DFT results

monoclinic Ag2K3RbSb2 in Pm, monoclinic, neutral Sb on the Ag site, 32-atom simulation cell, with respect to the elemental phases by vdW-DF (remark: doubtful: it includes the strain energy of another functional's geometry) → formation energy E_f 0.66 eV
cubic AlFe2Si in Pm-3m, cubic, neutral Si on the Al site (8-fold site), 32-atom simulation cell, with respect to the elemental phases by PBEsol → formation energy E_f -0.63 eV
orthorhombic CuIrNiS4 in Imma, orthorhombic, neutral Ni on the Ir site, 28-atom simulation cell, with respect to the elemental phases by HSE06 (remark: doubtful: it includes the strain energy of another functional's geometry) → formation energy E_f 0.67 eV
trigonal Si15Sn in P3m1, trigonal, neutral Si vacancy defect (site 11 of 15), Sn-rich limit, 64-atom supercell by MS-PBEl (remark: doubtful: it includes the strain energy of another functional's geometry) → formation energy E_f 3.09 eV
triclinic AlBa2PSi in P-1, triclinic, neutral Ba vacancy defect (14-fold site), 30-atom simulation cell, with respect to the elemental phases by GAM (remark: doubtful: it includes the strain energy of another functional's geometry) → formation energy E_f 2.86 eV
Ca2Au3Sn2 in C2/m, neutral Sn-on-Au antisite (11-fold site), 42-atom cell, from the pure elements by PBEsol (remark: doubtful) → formation energy E_f 0.86 eV
rhombohedral GeSc2Se in R-3m, rhombohedral, neutral interstitial B atom, 28-atom simulation cell, with respect to the elemental phases by LDA (remark: doubtful: it includes the strain energy of another functional's geometry) → formation energy E_f 0.61 eV
rhombohedral K4N6O12Ru in R-3, rhombohedral, neutral K vacancy defect (site 2 of 2), 46-atom simulation cell, with respect to the elemental phases by PBEsol → formation energy E_f 4.22 eV
rhombohedral CdIn4MgO8 in R3m, rhombohedral, neutral interstitial In, 28-atom simulation cell, with respect to the elemental phases by PBEsol → formation energy E_f 3.69 eV
orthorhombic AlSr in Cmcm, orthorhombic, neutral interstitial O atom, Al-rich limit, 32-atom supercell by rMS-RPBEl (remark: doubtful: it includes the strain energy of another functional's geometry) → formation energy E_f -4.65 eV
trigonal S3SeSnTi in P3m1, trigonal, neutral interstitial O atom, 36-atom simulation cell, with respect to the elemental phases by SevenNet-l3i5+D3(BJ) (machine-learned potential) → formation energy E_f -0.95 eV
LiYbCu2P2 in P-3m1, neutral P-on-Cu antisite, 24-atom cell, from the pure elements by r2SCAN (remark: doubtful) → formation energy E_f 1.86 eV